Simulation summary

## dried amorphous SiO2, with strained, exposed Si and 1.4 free OH per nm², reaction HfCl4 → HfCl3* + Cl* at a full inhibitor layer of aniline (bound by aniline → C6H6N* + H*; 1.4 per nm²), less one molecule per cell,, 1.45 nm² cell, gas at 10 Pa
transition-state theory on rev-vdW-DF2//r2SCAN+rVV10 results
remark: not checked against measurements; one patch of a glass that a learned potential made; the slab has a lower form; with estimated vibrations
Arrhenius activation energy of the surface reaction starting from the adsorbed state at 250 °C: 0.79 eV
log10 of the forward rate constant from the adsorbed state (s⁻¹) at 250 °C: 5.5
log10 of the backward rate constant (s⁻¹) at 250 °C: -10.5
decadic logarithm of the reaction probability per incident molecule at 250 °C: -1.0